Computed values

spinel CdIn2Se4, uniaxially strained by +2.4% along [111] / DFT (PBE) / volume: 28.0 Å³/atom